## AlBa₅ (No. 12)
r2SCAN meta-GGA results
d ln M/d ln V: 0.70
bulk modulus: 9.9 GPa

## Sn₇Mn₈La₂₁C₁₂ (No. 225)
r2SCAN meta-GGA results
d ln M/d ln V: 1.64
bulk modulus: 62.3 GPa

## GaCrMn₂ (No. 225)
r2SCAN meta-GGA results
d ln M/d ln V: 0.67
bulk modulus: 92.6 GPa

## ScLaSb (No. 129)
r2SCAN+rVV10 results
d ln M/d ln V: 0.38
bulk modulus: 65.2 GPa

## Sr2ZnRuO6 (I4/m)
r2SCAN meta-GGA results
d ln M/d ln V: 0.05
bulk modulus: 149 GPa

## Ni₂FeMo (No. 139)
r2SCAN meta-GGA results
d ln M/d ln V: 1.99
bulk modulus: 212 GPa

## In₅Zn₂Sc₄ (No. 10)
r2SCAN meta-GGA results
d ln M/d ln V: -6.84
bulk modulus: 70.1 GPa

## CaY5 (Amm2)
r2SCAN meta-GGA results
d ln M/d ln V: 0.32
bulk modulus: 36.3 GPa